Computed values

Sr-Zn-Bi compound SrZnBi2 (space group I4/mmm, no. 139), (102)-oriented surface | DFT (PBEsol) | surface formation energy: 0.5 J/m2
strontium oxide SrO3 (space group Aea2, no. 41), arsenic-on-oxygen substitution (As_O) | r2SCAN, against HSE06's band edges | defect acceptor level above the valence band edge: 1.14 eV | trap depth of the deepest defect level, relative to the nearest band edge: 1.14 eV
Y-U-Pd compound Y4UPd15 (space group P4/mmm, no. 123) | DFT (r2SCAN) | ΔHf: -0.9 eV per atom
NiTeO3 (space group Pnma, no. 62), (110)-oriented surface | DFT (r2SCAN) | surface formation energy: 0.6 J/m2
zinc gallium tin antimonide ZnGaSnSb3 (space group Imm2, no. 44) | r2SCAN+rVV10 | net spin moment: 0.0 μB per atom
sodium calcium silicide Na2CaSi4 (space group R-3m, no. 166) | DFT (r2SCAN) | average volume per atom: 24 Å³ per atom
calcium lead selenide CaPbSe2 (space group R-3m, no. 166), neutral vacant lead site (Va_Pb) | r2SCAN+rVV10 | change in net spin moment caused by a single vacancy: 0.00 μB
rhodium cadmium silicide Rh2CdSi (space group P4/mmm, no. 123) | DFT (r2SCAN) | ΔHf: -0.6 eV per atom